Calculated properties

HSE06 gives the (110) surface plane of NaCuC₂ (No. 123) (film 10.5 angstroms in thickness) an ionization potential of 6.02 eV.